First-principles data

MgTiSiO5 (Cc) by DFT-r2SCAN → n_b 1.901, n for E ∥ (θ = 71° from z, φ = 0° from x) 1.933, n for E ∥ (θ = 19° from z, φ = 180° from x) 2.083
Tb(HCO2)3 (R3m) by DFT-r2SCAN → ordinary index of refraction n_o (E ⊥ c) 1.727, refractive index n_c (E ∥ c) 1.712
selenium (C2221) by DFT-r2SCAN → refractive index for light polarized along the a axis 2.758, n_b 2.535, refractive index n_c (E ∥ c) 3.108; vs experiment: Se (P3121): refractive index = 2.79 (single crystal, at 1060 nm, in the basal plane, 293 K); Se (trigonal, P3121): refractive index = 3.573 (single crystal, at 1150 nm, along c, 296 K)
YAlSe3 (Pm) by DFT-r2SCAN → n for E ∥ (θ = 83° from z, φ = 180° from x) 2.207, n for E ∥ (θ = 7° from z, φ = 0° from x) 2.358, n_b 2.468
defect chalcopyrite mercury gallium selenide by DFT-r2SCAN → ordinary index of refraction n_o (E ⊥ c) 2.777, refractive index n_c (E ∥ c) 2.716
Na2ZnSiO4 (Pna21) by DFT-r2SCAN → refractive index for light polarized along the a axis 1.629, n_b 1.622, refractive index n_c (E ∥ c) 1.612
GeNb2O6 (Cc) by DFT-r2SCAN → n for E ∥ (θ = 37° from z, φ = 180° from x) 2.329, n_b 2.397, n for E ∥ (θ = 53° from z, φ = 0° from x) 2.523
zinc sulfide (P3m1) by DFT-r2SCAN → ordinary index of refraction n_o (E ⊥ c) 2.328, refractive index n_c (E ∥ c) 2.331; vs experiment: ZnS (P63mc): refractive index = 2.356 (single crystal, at 633 nm, along c, uniaxial crystal); ZnS (wurtzite, P63mc): refractive index = 2.356 (at 589.3 nm, in the basal plane, 293 K)
Ag2In2TeS3 (C2) by r²SCAN and r²SCAN+rVV10 → n for E ∥ (θ = 63° from z, φ = 180° from x) 2.696, n_b 2.716, n for E ∥ (θ = 27° from z, φ = 0° from x) 2.758
AgAlSeS (Cc) by DFT-r2SCAN → n for E ∥ (θ = 15° from z, φ = 180° from x) 2.330, n_b 2.408, n for E ∥ (θ = 75° from z, φ = 0° from x) 2.412
MgZnSe2 (P-4m2) by DFT-r2SCAN → ordinary index of refraction n_o (E ⊥ c) 2.293, refractive index n_c (E ∥ c) 2.262
InAlS3 (Cmc21) by r²SCAN and r²SCAN+rVV10 → refractive index for light polarized along the a axis 2.405, n_b 2.181, refractive index n_c (E ∥ c) 2.413
HgZn2Te3 (Cc) by r²SCAN and r²SCAN+rVV10 → n for E ∥ (θ = 39° from z, φ = 180° from x) 3.030, n_b 3.049, n for E ∥ (θ = 51° from z, φ = 0° from x) 3.069
ErAgTe2 (P-421m) by DFT-r2SCAN → ordinary index of refraction n_o (E ⊥ c) 3.189, refractive index n_c (E ∥ c) 3.055